Simulation summary

chalcopyrite silver aluminum selenide(110) surface (I$\bar{4}$2d, #122) (thickness t = 6.3 Å) was studied in DFT-LDA, where its surface formation energy equals 0.48 J/m^2.

Within PBE+D3(BJ), ordered Mg$_{0.25}$Cd$_{0.75}$O(010) surface (Amm2, #38) (thickness t = 8.7 Å) (remark: doubtful: it includes the strain energy of another functional's geometry) is found to have a surface formation energy of 2.11 J/m^2.

Within GGA-PBEsol, substitutional gallium on the tin site (GaSn) in rock-salt tin selenide (on 1 of 16 sublattice sites) is found to have an a-axis lattice constant of 5.921 Å, a mean dopant-site bond length (CN = 6) of 2.942 Å and a ΔV$_{atom}$/V$_{atom}$ of -1.262 %.

A neutral sulfur antisite on the tellurium site (STe) (site 3 of 4) in BiSb$_3$S$_2$Te$_4$ (Cm, #8) (30 atoms/cell) was studied in HSE06@PBE, where its calculated largest eigenvalue gap in the neighborhood of the Fermi level equals 0.613 eV and its calculated energy gap between occupied and unoccupied states equals 0.613 eV.

Within GGA-PBE, the (11-20) surface of SnSiGe2 (P3m1) (6.1 Å film, hydrogen-capped) is found to have an ionization potential (IP) of 5.01 eV.

Within GLLB-SC, a 2D slab of molybdenum trioxide-II (P2$_1$/m, #11) (2L) is found to have a hole effective mass (harmonic mean over directions) of 1.354 mₑ.

Ca$_2$Cd$_2$SbAsI$_2$ (Fmm2, #42) was studied in PET-OMat-S+D3(BJ) (machine-learned potential), where its highest phonon frequency at q = 0 for the cell used in the calculation equals 230.8 cm⁻¹ and its mixing energy relative to CaCdAsI and CaCdSbI in the Pmm2 structure equals -0.671 meV per atom.

Within revPBE, substitutional magnesium on the gallium site (MgGa) (site 1 of 3) in ordered In$_{0.5}$Ga$_{1.5}$O$_3$ (R3, #146) (on 1 of 12 sublattice sites) (remark: doubtful: it includes the strain energy of another functional's geometry) is found to have an energy of substitution of 0.07 eV.

Within r2SCAN+D3(BJ), a neutral selenium antisite on the antimony site (SeSb) (next to 3 Se and 3 Te) in BiSb$_3$Se$_3$Te$_3$ (P1, #1) (30 atoms/cell) is found to have an average nearest-neighbor outward relaxation at the defect site of 0.009 Å and a maximum atomic displacement in the host lattice of 0.382 Å.

A neutral Si vacancy (site 1 of 4) in GeSi2N4 (Pm) (28-atom cell, from the pure elements) was studied in MACE-MPA-0 (machine-learned potential), where its formation energy E$_f$ equals 11.47 eV.

Within GGA-PBEsol, the (111) surface of SrH2 (Fm-3m) (13.5 Å film) is found to have an ionization potential (IP) of 3.99 eV.

Within GGA-PBE, MnNiSeTe(11$\bar{2}$0) surface (P3m1, #156) (thickness t = 7.8 Å) (remark: doubtful) is found to have a surface formation energy of 0.17 J/m^2.

Within r2SCAN+D3(BJ), LiAg2Cd (Fm-3m) is found to have a density of states within about 0.2 eV of the Fermi energy of 0.299 states/eV per atom and an average electron speed at the Fermi level of 11.98 10⁵ m/s.

A neutral lead vacancy (VPb) in Pb$_2$TiTaO$_6$ (P4/mmm, #123) (30-atom supercell, elemental reference states) was studied in r²SCAN, where its formation energy E$_f$ equals -1.52 eV.

The (100) surface of ScTaO4 (I-4m2) (5.9 Å film) was studied in HSE, where its calculated band-gap energy equals 3.59 eV.

Hg2Al3InSe8 (C2) was studied in GGA-PBEsol, where its electron effective mass m* equals 0.14 mₑ.

Within PBE+D3(BJ), a neutral Mo vacancy in WMoS4 (P-6m2) (under +3% of biaxial strain in the (0001) plane, 24-atom cell) (remark: doubtful: the moment doesn't fit the electron count, so bands are partly filled on this k-mesh) is found to have a calculated energy gap between occupied and unoccupied states of 0.000 eV.

AuCuSn$_8$ (C222, #21) was studied in MACE-MPA-0 (machine-learned potential) (remark: without LO-TO splitting), where its highest phonon wavenumber at q = 0 (without LO–TO splitting) equals 130 cm⁻¹.

The (010) surface of HfTiGe2 (Amm2) (5.7 Å film) was studied in DFT-LDA (remark: doubtful: it includes the strain energy of another functional's geometry), where its surface formation energy equals 1.98 J/m^2.

Al$_2$GaB$_3$P$_6$ (Cm, #8) was studied in GGA-PBE, where its direction-averaged optical dielectric constant equals 9.950 and its isotropically averaged refractive index n(λ → ∞) equals 3.154.

ordered Ga$_{0.5}$In$_{0.5}$As$_{0.5}$Sb$_{0.5}$(11$\bar{2}$0) surface (P3m1, #156) (thickness t = 8.6 Å) was studied in GGA-PBE, where its electron affinity equals 3.57 eV.

Zn4Te3Se (P-43m) was studied in DFT-LDA (remark: doubtful: it includes the strain energy of another functional's geometry), where its formation enthalpy equals -0.44 eV per atom.

Nb$_2$CN (R$\bar{3}$m, #166) was studied in r²SCAN, where its a-axis lattice constant equals 3.150 Å and its lattice constant c equals 15.47 Å.

Within LAK, a 2D slab of BiSb$_3$Te$_6$ is found to have an ionization potential (IP) of 4.97 eV.